DFT results

| compound | space group | system | method | result | experiment |
|---|---|---|---|---|---|
| MgMoZnB2 | P3m1 | - | r2SCAN | theoretical density 5.62 g/cc; formation energy with respect to competing phases 197 meV per atom; cohesion energy 4.37 eV per atom; density of states at the Fermi level 0.51 per eV per atom | - |
| BaInAlTe4 | P4/nbm | start: r²SCAN | GW (G0W0 from r²SCAN) | calculated band-gap energy 2.27 eV | - |
| ThSe2 (thorium diselenide) | Pnma | - | r²SCAN+rVV10 | theoretical density 8.48 g/cc; formation energy with respect to competing phases -91 meV per atom; cohesion energy 5.98 eV per atom | density 8.5 g/cm³ (orthorhombic, 298 K) |
| Sr3YGaO6 | R-3c | - | r2SCAN | heat of formation -3.01 eV per atom | - |
| Pb3ZnGe3Si2O14 | P321 | - | r²SCAN+U, scaled to measurement | r2SCAN+U-derived photon energy of Mn(II) emission 1.59 eV | - |
| HO–Si–S–Si–OH dimer under +0.5% strain | - | - | VASP (PBE, initial state) | ΔE_B(O 1s) 0.36 eV | - |
| (01-12) ScBeAlC2 surface | P3m1 | - | r2SCAN | E_surf 2.05 J/m² | - |
| K5AlS4 | I222 | - | r2SCAN | volume 31.8 Å³/atom | - |